Computed values

DFT (PBEsol) run on Hf₀.₅Zr₀.₅O₂ in the tetragonal P42/nmc structure with Gd replacing 12.5% of the cations, charge-balanced by vacancies on 3.12% of the O sites, film constrained in plane to the (001) net of the polar phase, biaxially strained by -2%, own lowest-energy orientation, alloy modeled by one Hf₁₄Zr₁₄Gd₄O₆₂ SQS (remark: the same calculation in r2SCAN+rVV10 missed its lab check; the tetragonal cell is distorted, and is tetragonal only on average; nearer to cubic than to tetragonal) finished: mean static k value at fixed strain = 28.4, out-of-plane static permittivity at constant strain, with the four-fold axis perpendicular to the film = 24.9, lowest principal static dielectric constant at constant strain = 24.7, middle principal static relative permittivity at fixed strain = 28.8, maximum principal value of the clamped static dielectric tensor (constant strain) = 31.7
r2SCAN meta-GGA run on amorphous multicomponent oxide with In, Ga and Zn cations in a mole ratio of 2:1:1, In atom (with a share of the trapped electrons; neighbours O at 2.12, 2.18, 2.20 and 2.33 Å; nearest metal In at 2.98 Å; 1.92 Å from the defect) at an O vacancy (charge 0; the missing O was bonded to 4 In; nearest metals In at 1.7 Å, In at 1.9 Å, In at 2.4 Å, In at 2.7 Å and In at 3.6 Å) (remark: not checked against measurements; a learned potential made the glass; with the core hole its sign may differ) finished: initial-state indium 1s core-electron binding energy minus its mean value in the film without defects = 0.56 eV, defect-induced initial-state shift in the In 1s binding energy of the same atom = 0.38 eV
ωB97X-D3(BJ) run on gaseous Sn(OH)(dmap), name: (1-dimethylamino-2-propoxo)(hydroxo)tin finished: shortest Sn–O bond length (central atom to ligand) = 2.013 Å, center-to-ligand d_max(Sn–O) = 2.024 Å, distance between the tin and nitrogen atoms = 2.375 Å, minimum bond angle θ(N–Sn–O) = 76 degrees, θ_max(N–Sn–O) = 84 degrees, O–Sn–O angle = 97 degrees
ωB97M(2) with measured sublimation enthalpies run on reaction MoCp(CO)2(NO)(g) + 3/4 chd(g) → Mo(s) + 3/4 C6H6(g) + CpH(g) + 3/2 CO2(g) + 1/2 HCN(g) + 1/4 N2(g), chd: 1,3-cyclohexadiene (remark: the same calculation in ωB97M-V missed its lab check) finished: ΔH(298 K) of reaction = -1.62 eV